MgHgZn2S4 in P-4m2; r²SCAN; conduction-band effective mass 0.20 m_0
Li₆AsSb in P-6m2; TASK; conduction-band effective mass 0.30 m_0
Fr₂Li₃Cl₅ in C2/m; PBEsol; conduction-band effective mass 0.38 m_0
Cs2ZrBr6 in P-3m1; r²SCAN (remark: doubtful); conduction-band effective mass 2.12 m_0
CdAlGeN₃ in P2₁; PBEsol; conduction-band effective mass 0.22 m_0
NaMg₂GaO₄ in I-42m; PBEsol (remark: doubtful: it relaxed to a cell whose proportions differ from the given one's by over 8%); conduction-band effective mass 0.32 m_0
Li₂Be₂PAs in P-6m2; PBEsol; conduction-band effective mass 0.25 m_0
AuAsO₂ in P2₁/m; PBEsol (remark: doubtful); conduction-band effective mass 0.65 m_0